DFT results

When a neutral sulfur monovacancy in Sc2InS4 (space group I4_1/amd) (28 atoms per supercell) is calculated with r²SCAN+D3(BJ)-ATM, the density of states within about 0.4 eV of the Fermi level is 0.353 states/eV per atom.
When Au2Cu3In(10-10) surface (space group P-62m) (4.2 Å thick film) is calculated with r²SCAN (remark: doubtful), the density of states within about 0.2 eV of the Fermi level is 0.252 states/eV per atom.
When a neutral platinum monovacancy (site 1 of 2) in K3Pt2O4 (space group Cmcm) (relative to the pure elements, supercell of 36 atoms) is calculated with r²SCAN, the defect formation energy is 2.5 eV.
When BaRh3Zn2 (space group P6/mmm) is calculated with GGA-PBEsol, the elastic constant C33 is 223.8 GPa, the elastic constant C44 is 57.10 GPa, the Poisson's ratio (Hill average) is 0.320, the longitudinal speed of sound in a polycrystal is 4.610 km/s, the transverse speed of sound in a polycrystal is 2.372 km/s and the elastic Debye temperature is 304.0 K.
We ran rVV10 on Ba5Ga (space group P4/mmm) and found that its bulk modulus is 12 GPa.
When AlB2-type VB2(10-11) surface (15.6 Å thick film) is calculated with r²SCAN, the mean distance to the nearest neighbour is 1.889 Å, the distance between the film's outermost nuclei is 14.31 Å and the shortest distance between two atoms is 1.663 Å.
When a neutral tin monovacancy (site 2 of 6) in La2Sn5 (space group P2/m) (28 atoms per supercell) is calculated with GGA-PBEsol, the density of states within about 0.4 eV of the Fermi level is 0.538 states/eV per atom.
We ran GGA-PBEsol on ordered K0.5Na0.5TlCl4 (space group I-4) (remark: doubtful) and found that its hole mass (harmonic mean over directions) is 2.581 m_e.
When a neutral O interstitial in HfZrSSe3 (space group P3m1) (48-atom cell, from the pure elements) is calculated with r²SCAN+rVV10 (remark: doubtful: it includes the strain energy of another functional's geometry), the defect formation energy is -1.6 eV.
We ran r²SCAN+SOC on Ta3V2Mo3(010) surface (space group Immm) (11.2 Å thick film) and found that its work function is 4.8 eV.
We ran GGA-PBEsol on NiAgCu3(11-20) surface (space group R3m) (7.8 Å thick film) and found that its work function is 4.4 eV.
We ran r²SCAN on neutral carbon at an interstitial site in Hf2Zr2Al3 (space group Cmmm) (28 atoms per supercell) and found that its largest shift of a host atom is 0.315 Å.